Computed values

compound & symmetry & theory & result \\
\hline
tetragonal TlBH$_4$ & P4$_2$/nmc & r2SCAN0 & electronic permittivity 3.28; lowest optical vibration at Γ 26 cm⁻¹; highest vibration at Γ, with the longitudinal shift 2381 cm⁻¹ \\
anduoite (RuAs$_2$) & - & HSE06 & electronic permittivity 16.49; lowest optical vibration at Γ 136 cm⁻¹; highest vibration at Γ, with the longitudinal shift 331 cm⁻¹ \\
Mg2ZrO4 & P4122 & r2SCANh & electronic permittivity 3.30; lowest optical vibration at Γ 110 cm⁻¹; highest vibration at Γ, with the longitudinal shift 747 cm⁻¹ \\
orthorhombic Sr$_2$Ga$_6$O$_{11}$ & Pnnm & PBE0 & electronic permittivity 3.22; lowest optical vibration at Γ 6 cm⁻¹; highest vibration at Γ, with the longitudinal shift 832 cm⁻¹ \\
monoclinic NbO(PO$_4$) & Cc & r2SCAN & electronic permittivity 3.68; lowest optical vibration at Γ 90 cm⁻¹; highest vibration at Γ, with the longitudinal shift 1229 cm⁻¹; mean frequency of the polar vibrations 300 cm⁻¹ \\
γ-Ca$_2$SiO$_4$ & - & PBE0 & electronic permittivity 2.70; lowest optical vibration at Γ 81 cm⁻¹; highest vibration at Γ, with the longitudinal shift 1022 cm⁻¹ \\
BaSnGe3O9 & P-6c2 & r2SCANh & electronic permittivity 2.93; lowest optical vibration at Γ 55 cm⁻¹; highest vibration at Γ, with the longitudinal shift 935 cm⁻¹ \\
cubic CaTe & F$\bar{4}$3m & r2SCAN & electronic permittivity 3.94 \\
trigonal Ca$_4$Ta$_2$O$_9$ & P$\bar{3}$c1 & HSE06 & electronic permittivity 3.44; lowest optical vibration at Γ 65 cm⁻¹; highest vibration at Γ, with the longitudinal shift 787 cm⁻¹ \\
monoclinic Sr(IO$_3$)$_2$·H$_2$O & P2$_1$/c & r2SCAN0 & electronic permittivity 2.86; lowest optical vibration at Γ 26 cm⁻¹; highest vibration at Γ, with the longitudinal shift 3793 cm⁻¹ \\
tetragonal CsN$_3$ & I4/mcm & r2SCANh & electronic permittivity 2.51; lowest optical vibration at Γ 46 cm⁻¹; highest vibration at Γ, with the longitudinal shift 2174 cm⁻¹ \\
orthorhombic V$_2$Sb$_{24}$O$_{41}$ & P222 & r2SCAN & electronic permittivity 5.56; lowest optical vibration -137 cm⁻¹; highest vibration at Γ, with the longitudinal shift 819 cm⁻¹ \\
ZnWO4 & P2/c & r2SCANh & electronic permittivity 4.60; lowest optical vibration at Γ 88 cm⁻¹; highest vibration at Γ, with the longitudinal shift 923 cm⁻¹ \\
tetragonal Ba$_4$Hf$_3$O$_{10}$ & I4/mmm & r2SCAN & electronic permittivity 4.21; lowest optical vibration at Γ 52 cm⁻¹; highest vibration at Γ, with the longitudinal shift 709 cm⁻¹; mean frequency of the polar vibrations 152 cm⁻¹ \\
monoclinic Sc$_2$Ge$_2$O$_7$ & P2$_1$/c & r2SCAN & electronic permittivity 3.62; lowest optical vibration at Γ -56 cm⁻¹; highest vibration at Γ, with the longitudinal shift 1092 cm⁻¹ \\
cubic ordered In$_{0.75}$Al$_{0.25}$Sb & P$\bar{4}$3m & r2SCAN & electronic permittivity 13.33 \\
orthorhombic Li$_2$ZnSnS$_4$ & Pmn2$_1$ & r2SCAN & electronic permittivity 4.63; lowest optical vibration at Γ 57 cm⁻¹; highest vibration at Γ, with the longitudinal shift 425 cm⁻¹; mean frequency of the polar vibrations 207 cm⁻¹ \\
rhombohedral Sr$_2$NH & R$\bar{3}$m & r2SCANh & electronic permittivity 4.74; lowest optical vibration at Γ 108 cm⁻¹; highest vibration at Γ, with the longitudinal shift 855 cm⁻¹ \\
trigonal Ba$_3$CdTa$_2$O$_9$ & P$\bar{3}$m1 & r2SCANh & electronic permittivity 4.20; lowest optical vibration at Γ 79 cm⁻¹; highest vibration at Γ, with the longitudinal shift 849 cm⁻¹ \\
monoclinic LiLa$_3$Ti$_2$O$_9$ & P2$_1$/c & r2SCANh & electronic permittivity 4.73; lowest optical vibration at Γ 65 cm⁻¹; highest vibration at Γ, with the longitudinal shift 740 cm⁻¹ \\
SrSnTeO6 & P312 & r2SCAN & electronic permittivity 3.23; lowest optical vibration at Γ 127 cm⁻¹; highest vibration at Γ, with the longitudinal shift 708 cm⁻¹ \\
α-B2O3 & P3121 & r2SCAN & electronic permittivity 2.69; lowest optical vibration 123 cm⁻¹; highest vibration at Γ, with the longitudinal shift 1588 cm⁻¹; polar coupling factor 1/ε∞ − 1/ε0 0.167 \\
trigonal K$_2$Al$_2$Sb$_2$O$_7$ & P$\bar{3}$m1 & r2SCAN0 & electronic permittivity 2.84; lowest optical vibration at Γ 50 cm⁻¹; highest vibration at Γ, with the longitudinal shift 1046 cm⁻¹ \\
tetragonal CuInGeSe$_4$ & I$\bar{4}$ & r2SCAN & electronic permittivity 8.48 \\
RbCrSnS4 & Pm & PBEsol+U, on the structure from r2SCAN+rVV10 & electronic permittivity 6.07 \\
orthorhombic BaIn$_2$Te$_4$ & Cccm & r2SCAN & electronic permittivity 7.18; lowest optical vibration at Γ 30 cm⁻¹; highest vibration at Γ, with the longitudinal shift 193 cm⁻¹; largest principal static permittivity 13.6 \\
CaMnGe2O6 & C2/c & HSE06, on the structure from r2SCAN+U & electronic permittivity 3.32 \\
monoclinic AgZn(SeO$_4$)$_2$ & C2/m & HSE06, on the structure from r2SCAN & electronic permittivity 3.75 \\
orthorhombic Sc$_3$O$_4$Br & Cmcm & r2SCAN & electronic permittivity 4.39; lowest optical vibration at Γ 65 cm⁻¹; highest vibration at Γ, with the longitudinal shift 703 cm⁻¹ \\
tetragonal MgGa$_2$SnN$_4$ & I$\bar{4}$2m & r2SCAN & electronic permittivity 5.73; lowest optical vibration at Γ 177 cm⁻¹; highest vibration at Γ, with the longitudinal shift 720 cm⁻¹; mean frequency of the polar vibrations 516 cm⁻¹ \\
tetragonal MoO(PO$_4$) & P4/n & HSE06, on the structure from r2SCAN+U+rVV10 & electronic permittivity 3.84 \\
Ba3Lu4O9 & R32 & r2SCAN0 & electronic permittivity 3.62; lowest optical vibration at Γ 21 cm⁻¹; highest vibration at Γ, with the longitudinal shift 709 cm⁻¹ \\